Simulation summary

compound & space group & system & method & result & expt. \\
\hline
tetragonal MnTiO$_{4}$ & P-42$_{1}$m, #113 & - & r2SCAN+U & largest atomic moment 2.55 μB; magnetisation 0.00 T; lead of parallel spins over the best other order -6.5 meV per magnetic atom & - \\
hexagonal Na$_{3}$Sr$_{3}$FeAs$_{4}$ & P6$_{3}$mc, #186 & - & r²SCAN & energy of formation -0.9 eV per atom & - \\
Sr2CrO4Cl & Pbcm & - & r2SCAN+U & energy of formation -2.8 eV per atom & - \\
orthorhombic Cs$_{2}$LiOsO$_{6}$ & Fmm2, #42 & - & r²SCAN & energy of formation -1.4 eV per atom & - \\
monoclinic K$_{4}$(CO$_{3}$)(O$_{2}$) & P2$_{1}$, #4 & - & r²SCAN & net moment 0.0 μB per atom & - \\
infinite-layer BaFeO$_{2}$ & - & - & r2SCAN+U & energy of formation -2.2 eV per atom & - \\
Br3 Li2 Rb1 & Cmc2$_1$, No. 36 & - & r2SCAN+rVV10 & volume 30 Å³ per atom & - \\
tetragonal Cs$_{4}$Sc$_{3}$F$_{13}$ & P4/mmm, #123 & - & r²SCAN & volume 19 Å³ per atom & - \\
rhombohedral La$_{3}$Fe$_{5}$O$_{12}$ & R3, #146 & - & r²SCAN & energy of formation -2.4 eV per atom & - \\
monoclinic LaCr$_{3}$O$_{6}$ & C2/m, #12 & double counting: following, kelvin: 600 & PBEsol+DMFT at 600 K, paramagnetic & gap of the paramagnet by DMFT 2.5 eV; paramagnet's largest lasting local moment along one axis by DMFT 2.9 μB; largest instantaneous local moment along one axis by DMFT 3.05 μB & - \\
tetragonal ZnPt(CN)$_{2}$ & I4/mmm, #139 & - & r²SCAN & volume 15 Å³ per atom & - \\
K2Li2TiS4 & Ccce & - & HSEsol & calculated least direct gap 3.44 eV; density 2.18 g/cm³; energy above competing phases -9 meV/atom & - \\
hexagonal AuGaO$_{2}$ & P6$_{3}$/mmc, #194 & - & r²SCAN & volume 12 Å³ per atom & - \\
monoclinic YCCl & C2/m, #12 & - & GGA-PBE & density 3.42 g/cm³; energy above competing phases 26 meV/atom; cohesive energy 5.78 eV/atom; states at Fermi level 0.26 per eV per atom & - \\
rhombohedral Pb$_{2}$LaF$_{7}$ & R-3m, #166 & - & HSE & calculated least direct gap 5.85 eV & - \\
rhombohedral Mg$_{3}$SeO$_{6}$ & R-3, #148 & - & r²SCAN & energy of formation -2.1 eV per atom & - \\
rhombohedral CaMg$_{2}$TeO$_{6}$ & R3, #146 & - & r2SCAN+rVV10 & net moment 0.0 μB per atom & - \\
Si9H & P-3m1 & - & GGA-PBE & calculated band gap 0.5 eV & Si0.9H0.1 (alloy, amorphous): optical gap 1.65 eV (film, 298 K, a-Si:H with about 10% H, plasma-deposited at 270 C, Tauc extrapolation, reflection and transmission) \\
MoSi2-type HfPd$_{2}$ & - & - & r²SCAN & net moment 0.0 μB per atom & - \\
monoclinic U$_{2}$PN & C2/m, #12 & - & r2SCAN+rVV10 & net moment 0.0 μB per atom & - \\
ScWO4 & P21/c & - & r2SCAN+U & density 6.90 g/cm³; energy above competing phases 28 meV/atom & - \\
cubic BNT & Fm-3m, #225 & - & r²SCAN & bulk modulus 198 GPa & - \\
orthorhombic BaInSe$_{2}$Br & C222$_{1}$, #20 & - & HSE & calculated band gap 2.4 eV & - \\
orthorhombic Th$_{2}$NiC$_{3}$ & Immm, #71 & - & r²SCAN & energy of formation -0.1 eV per atom & - \\